Simulation summary

Crystal & Space group & Functional & Valence spin splitting [meV] & Valence spin splitting coefficient α [eV Å] & Conduction spin splitting [meV] & Conduction spin splitting coefficient α [eV Å] \\
\hline
C$_{18}$H$_{18}$SiSn & P-1 & r2SCAN + SOC & 0.00 & 0.00 & 0.00 & 0.00 \\